Calculated properties

When a Mo substitutional on Sb (Mo_Sb) in KB2SbO6 (R-3, No. 148) (substituted fraction x = 1/4) is calculated with WC (remark: doubtful: it includes the strain energy of another functional's geometry), the ΔE_sub is -0.90 eV.
We ran r²SCAN on a Ta substitutional on Hf (Ta_Hf) in Hf2ZrIr9 (P4/mmm, No. 123) (substituted fraction x = 1/4) (remark: doubtful) and found that its ΔE_sub is 0.24 eV.
We ran HSE06 on a Bi substitutional on Pb (Bi_Pb) in Pb2CdS2Se (I4/mmm, No. 139) (substituted fraction x = 1/10) and found that its ΔE_sub is 1.16 eV.
We ran PET-OMAD-S (machine-learned potential) on Ti substituting for Ru in YRuSi (P4/nmm) (1 in 8) and found that its ΔE_sub is 1.17 eV.
We ran LDA on a Na substitutional on Ir (Na_Ir) in Ca5Ir3O12 (P-62m, No. 189) (substituted fraction x = 1/6) (remark: doubtful: it includes the strain energy of another functional's geometry) and found that its ΔE_sub is 1.62 eV.
We ran r2SCAN+rVV10 on a Sn substitutional on Fe (Sn_Fe) in cubic BaFeO3 (substituted fraction x = 1/8) (remark: doubtful) and found that its ΔE_sub is -1.00 eV.
When a Cd substitutional on Zn (Cd_Zn) in AgCuZnGeTe4 (I-4, No. 82) (substituted fraction x = 1/5) is calculated with AM05 (remark: doubtful: it includes the strain energy of another functional's geometry), the ΔE_sub is -0.05 eV.
When a Sb substitutional on Si (Sb_Si) (next to 3 Ge and 1 Sn) in ordered Si0.5Ge0.25Sn0.25 (R-3m, No. 166) (substituted fraction x = 1/16) is calculated with GGA-PBEsol, the ΔE_sub is 0.43 eV.
We ran GGA-PBEsol on a Ga substitutional on Al (Ga_Al) in Cu2ZnAlSe4 (I-42m, No. 121) (substituted fraction x = 1/4) and found that its ΔE_sub is 0.55 eV.
We ran MACE-MPA-0 (machine-learned potential) on a B substitutional on C (B_C) in MgZr3C2 (P6_3/mmc, No. 194) (substituted fraction x = 1/12) and found that its ΔE_sub is 0.90 eV.
When a Te substitutional on Sb (Te_Sb) (site 2 of 3) in SbS (P-3m1, No. 164) (substituted fraction x = 1/18) is calculated with r2SCAN-L (remark: doubtful: it includes the strain energy of another functional's geometry), the ΔE_sub is 0.57 eV.
When a Zr substitutional on Hf (Zr_Hf) (site 3 of 3) in Hf5TaC4N2 (P-3m1, No. 164) (substituted fraction x = 1/15) is calculated with GGA-PBEsol, the ΔE_sub is 0.03 eV.
When a S substitutional on P (S_P) in Ga6N3P2As (C222, No. 21) (substituted fraction x = 1/4) is calculated with r²SCAN, the ΔE_sub is 0.28 eV.
We ran mBEEF on an I substitutional on Te (I_Te) (site 1 of 4) in TiMo3Te8 (Cm, No. 8) (substituted fraction x = 1/16) (remark: doubtful: it includes the strain energy of another functional's geometry) and found that its ΔE_sub is -0.29 eV.
When Ni substituting for Cu in Ti2CuH2 (I4/mmm) (1 in 5) is calculated with r²SCAN, the ΔE_sub is -0.31 eV.
We ran OFR2 on C substituting for N in Zr4N (Pm-3m) (1 in 8) (remark: doubtful: it includes the strain energy of another functional's geometry) and found that its ΔE_sub is 2.41 eV.
When Si substituting for In in TlSe-type InGaTe2 (I4/mcm) (1 in 8) is calculated with r²SCAN (remark: doubtful: the cell's symmetry or starting geometry may have kept it from a lower structure), the ΔE_sub is 2.86 eV.
When a Hf substitutional on Y (Hf_Y) in YZr11 (P6/mmm, No. 191) (substituted fraction x = 1/4) is calculated with HSE06, the ΔE_sub is 0.09 eV.
We ran r²SCAN on Hf substituting for Y in Mg3Y3Rh2Zn (P31m) (1 in 9) and found that its ΔE_sub is 0.61 eV.
We ran vdW-DF2 on a Tl substitutional on In (Tl_In) in In2CuMnS4 (I-42m, No. 121) (substituted fraction x = 1/8) (remark: doubtful: it includes the strain energy of another functional's geometry) and found that its ΔE_sub is -0.13 eV.
We ran r²SCAN on a Ca substitutional on Y (Ca_Y) in YScB4 (P6/mmm, No. 191) (substituted fraction x = 1/9) and found that its ΔE_sub is 1.30 eV.
When an In substitutional on Mg (In_Mg) in Mg3RhPd2Ga3 (P-62m, No. 189) (substituted fraction x = 1/9) is calculated with r2SCAN+SOC (remark: doubtful: it includes the strain energy of another functional's geometry), the ΔE_sub is 0.40 eV.
We ran HSE06 on a Cd substitutional on Ga (Cd_Ga) (11-fold site) in CoGa2 (P2_1/m, No. 11) (substituted fraction x = 1/24) and found that its ΔE_sub is 1.00 eV.
We ran MS0 on a Bi substitutional on Ti (Bi_Ti) in L12 TiRh3 (substituted fraction x = 1/8) (remark: doubtful: it includes the strain energy of another functional's geometry) and found that its ΔE_sub is 2.94 eV.